formula	symmetry	system	theory	remark	result
Nb3Au	Pm-3n, No. 223	molybdenum-for-gold substitution, 1 in 8	AM05	-	electronic density of states near the Fermi level (within about 0.4 eV) 1.094 states/eV per atom
Sc8PdCu2	C2/m, No. 12	-	hybrid DFT (HSE06)	-	electronic density of states near the Fermi level (within about 0.4 eV) 0.607 states/eV per atom
Sc3CAs	Cmcm	(100) surface, 5.3 Å film	SOGGA	-	electronic density of states near the Fermi level (within about 0.2 eV) 0.865 states/eV per atom
ordered Sr2Al1.5Ga1.5	Amm2, No. 38	-	hybrid DFT (HSE06)	-	volume per atom 29.4 Å^3/atom
Ga5N2P3	Imm2, No. 44	-	MACE-MPA-0 (machine-learned potential)	-	volume per atom 16.8 Å^3/atom
(100) ScZnSn surface	Pnma, No. 62	13.3 Å film	DFT (LDA)	doubtful: it includes the strain energy of another functional's geometry	surface energy σ 1.62 J/m²
CaCu4In	F-43m, No. 216	zirconium-for-calcium substitution, 1 in 4	HISS	-	electronic density of states near the Fermi level (within about 0.4 eV) 0.271 states/eV per atom
ZrSn2S2Se4	Cm	sheet, 1 layer	HLE17	doubtful	ionization potential (IP) 7.62 eV
MnCoPt2Ni2	P2/m	(001) surface, 12.7 Å film	DFT (LDA)	doubtful: it includes the strain energy of another functional's geometry	surface energy σ 2.12 J/m²
YPt3Ga4	P4/mmm	neutral Y vacancy, 32-atom cell	DFT (r2SCAN)	-	average outward breathing displacement of the defect's nearest neighbours -0.004 angstrom; maximum host-atom displacement 0.074 angstrom
(010) Ba3Cu2O5 surface	Immm, No. 71	4.0 Å film	BEEF-vdW	-	ionization potential (IP) 3.46 eV
MgNi4Sb	F-43m	Zn substituting for Mg, 1 in 4	DFT (r2SCAN)	-	electronic density of states near the Fermi level (within about 0.4 eV) 0.928 states/eV per atom
CaFePN	P4/nmm	(100) surface, 3.6 Å film	PBEsol+DMFT	-	long-time d-shell moment in the paramagnet (maximum over sites) 1.540 Bohr magnetons; maximum equal-time d-shell moment 2.145 Bohr magnetons; quasiparticle mass enhancement 4.020
Sn3S5Se	P31m, No. 157	-	HISS	-	calculated minimum direct band gap 2.727 eV; directional harmonic mean hole mass ⟨1/m_h*⟩⁻¹ 3.473 mₑ
InGaAl4As6	Cm, No. 8	-	GAM	-	effective mass of electrons 0.06 mₑ
RuCu3Ni5	Imm2, No. 44	-	PBEsol+DMFT	-	long-time d-shell moment in the paramagnet (maximum over sites) 0.603 Bohr magnetons; maximum equal-time d-shell moment 1.590 Bohr magnetons; quasiparticle mass enhancement 1.841
SnGe5Se3Te3	Cm	-	PET-OMat-S (machine-learned potential)	-	shear modulus (VRH average) 18.13 GPa; E_VRH 45.73 GPa; Poisson's ratio (Voigt–Reuss–Hill average) 0.261; longitudinal wave speed c_L in a polycrystal 3.152 km/s; transverse acoustic velocity v_T in polycrystalline form 1.792 km/s; Debye temperature derived from elastic moduli 197.7 K
Pb2Sn8Se5Te5	P1, No. 1	antimony-for-tellurium substitution (site 2 of 5), 1 in 10	DFT-PBEsol	-	calculated ε(lowest unoccupied) − ε(highest occupied) 0.000 eV
YPdZnGe2	I-4m2, No. 119	-	optB88-vdW	-	electronic density of states near the Fermi level (within about 0.4 eV) 0.231 states/eV per atom
In4GaAsSb4	Imm2, No. 44	neutral antimony vacancy (site 2 of 4), 30-atom cell, from the pure elements	PET-MAD-S 1.6 (machine-learned potential)	-	defect formation enthalpy ΔH_f 2.53 eV
Cr3Pd7	C2/m, No. 12	-	DFT-PBEsol	not the ground state	magnetic moment 0.89 μB/atom
PtPd2Te3Se3	P3m1	(11-20) surface, 5.9 Å film	DFT-PBEsol	-	electronic density of states near the Fermi level (within about 0.2 eV) 0.313 states/eV per atom
(001) rock-salt silver(I) fluoride surface	-	12.2 Å film	DFT-PBEsol	-	surface energy σ 0.29 J/m²
MgY2CrB	P4/mmm	-	DFT-PBEsol	-	electronic density of states near the Fermi level (within about 0.4 eV) 0.858 states/eV per atom; spin polarisation near the Fermi level -20.01 %; shear modulus (VRH average) 42.35 GPa; E_VRH 105.7 GPa; stiffness matrix element C11 163.5 GPa; stiffness matrix element C12 5.40 GPa
ZrMoN2	Pnma	(010) surface, 4.5 Å film	r²SCAN+SOC	-	work function Φ 3.72 eV
Al4P2AsSb	P3m1	(11-20) surface, 10.0 Å film	r²SCAN+rVV10	-	surface energy σ 0.78 J/m²
(010) Pb3S2Se surface	Immm, No. 71	12.0 Å film	hybrid DFT (HSE06)	-	calculated VBM–CBM gap 1.83 eV
Sr2Rh3PdGe4	P-4m2	neutral Rh vacancy (5-fold site), 30-atom cell, from the pure elements	DFT (r2SCAN)	-	defect formation enthalpy ΔH_f 1.50 eV
Ca2Ir3PdGe4	P-4m2, No. 115	neutral oxygen interstitial, 30-atom cell	hybrid DFT (HSE06)	-	electronic density of states near the Fermi level (within about 0.4 eV) 0.370 states/eV per atom
Sc3Cu6Ga5	C2/m, No. 12	neutral native scandium interstitial, 28-atom cell	HISS	-	electronic density of states near the Fermi level (within about 0.4 eV) 0.310 states/eV per atom
Nb3VN4	P3m1, No. 156	-	HSE12+SOC	-	calculated VBM–CBM gap 0.00 eV
Al5As2P2Sb	Imm2, No. 44	-	mTASK	doubtful	effective mass of electrons 0.35 mₑ